formula & symmetry & system & theory & result \\
\hline
InAg8Te6 & P1, no. 1 & far configuration & HISS & density of states within about 0.4 eV of the Fermi level 0.269 states/eV per atom \\
Ga5P2Sb3 & Imm2 & (010) surface, 10.3 Å film & r2SCAN+D3(BJ)-ATM & ionization potential 4.90 eV \\
LiTi3O6 & R3, no. 146 & neutral Ti vacancy defect (Vac_Ti) (site 2 of 3), relative to the pure elements, supercell of 40 atoms & MACE-MPA-0 (machine-learned potential) & formation energy 3.22 eV \\
ScTaN2 & P63/mmc, no. 194 & - & DFT-PBEsol & volume 10.5 Å³/atom \\